DFT results

clean Ir(111) surface, surface Ir atom (bonded to H and 9 Ir, and to C of the adsorbate; level with the adsorbate-free surface's top heavy atom) beside intact adsorbed CoCp2, surface coverage 0.98 nm⁻²; RPBE ΔSCF on r2SCAN+rVV10 geometries (remark: its lab check passed, but had no case like this; partly dissociated, with a bond stretched by over 18%); Ir 4f7/2 core-electron binding energy (CEBE) from E_F on a scale anchored to one measured line: 60.60 eV; Ir 4f7/2 relative binding energy (substrate line set to zero): -0.21 eV